First-principles data

r²SCAN linear response, Monte Carlo gives Ca1 H1 O2 V1 (P4/mmm) an antiferromagnetic ordering temperature T_N from linear-response exchange parameters of 536 K.

r²SCAN+U gives Co3Fe2TiO8 (R-3m) a magnetization M of 0.07 μB per atom.

PBE gives Cs1 Ga2 Rb1 S4 (C2) a calculated electronic band gap of 2.95 eV.

LDA predicts that Pt4 Rb1 Tl1 (Cmmm) has a calculated electronic band gap of 0.00 eV.

PBE predicts that willemite-II Si3N4 (I-43d) has a calculated lowest direct bandgap of 4.21 eV. Measurements on Si3N4 (γ, spinel, Fd-3m) find a band gap of 5.05 eV.

r2SCAN gives As4 Ba3 Li4 (Immm) a ρ_calc of 4.58 g/cm^3, a formation energy with respect to competing phases of -3 meV per atom and a cohesive energy of 3.29 eV per atom.

r²SCAN+D4 predicts that Ag3 Bi1 S3 (P-1) has a calculated electronic band gap of 1.30 eV.

r2SCAN predicts that NbW5B4 (Pmm2) (no spin) has a modulus of rigidity of 202 GPa and a Young's modulus of 504 GPa.